Compound	Case	Method	Remark	Result
α-cristobalite SiO2(101) with 4.9 single silanols per nm²	band of the O-H stretch of OH bonded to Hf and Si (one mode per cell) at the reacting site after the step O-Hf(OMe)3* → O-HfH(OMe)2* + H2C=O (earlier: Hf(OMe)4 monomer binds at O-H and loses OMe as MeOH), 1.6 nm² cell	rev-vdW-DF2	such values missed their lab check in r2SCAN+rVV10; the product may have lower forms	harmonic wavenumber 3574 cm-1
Si(111), with one OH on each top Si atom	band of the O-H stretch of OH bonded to Si (one mode per cell) at the reacting site after the step O-H* + MoO2Cl2 → O-MoO2Cl* + HCl, 1.2 nm² cell	rev-vdW-DF2	an idealized termination; the product may have lower forms	harmonic wavenumber 3619 cm-1
hydroxylated m-HfO<sub>2</sub>(001) with 7.6 bridging OH/nm²	band of the bend of OH bonded to two Hf (the 2nd highest in wavenumber of 4 such; 2 modes per cell) at the reacting site before the step O-H* + (O)2HfCl2* → (O)3HfCl* + HCl (earlier: HfCl4 binds at O-H and loses Cl as HCl, then the grafted group loses Cl as HCl to another O-H; one surface proton had also moved), 1.1 nm² cell	rev-vdW-DF2	such values missed their lab check in r2SCAN+rVV10	harmonic wavenumber (intensity-weighted mean) 794 cm-1
β-Si3N4(0001) with 6.0 NH2 and 6.0 NH per nm²	gain peak (mostly the N-H stretch of weakly hydrogen-bonded NH bonded to two Si) in the infrared difference spectrum (after less before, reacting groups only, field normal to the surface, 20 cm-1 line width) of the step N-H* + MoCl5 → N-MoCl4* + HCl, 1.5 nm² cell	r2SCAN+rVV10	such values missed their lab check in r2SCAN+rVV10; other bonds also changed, which the equation doesn't show; the product may have lower forms	harmonic wavenumber 3472 cm-1